Mo (space group Im-3m), (111) surface, 3.6 Å film / DFT-LDA / DOS near E_F (about ±0.2 eV): 1.838 states/eV per atom
RhIr₃ (space group I4/mmm) / DFT (PBEsol) / lattice parameter a: 3.818 Å / c: 7.641 Å / mass density: 20.27 g/cc / mean nearest-neighbor separation: 2.700 Å / minimum distance between any two atoms: 2.700 Å
rock-salt ScN, (001)-oriented surface, slab thickness = 11.3 Å / DFT (PBE) (remark: doubtful: the gap is so narrow that the bands may be crossed or inverted) / calculated minimum direct energy gap: 0.027 eV; vs lab value: bulk ScN (rock-salt, Fm-3m): smallest direct gap = 2.1 eV
Zn₃SSe₂ (space group Cmc2₁), (100)-oriented surface, slab thickness = 17.6 Å / rSCAN / E_vac − E_VBM: 6.17 eV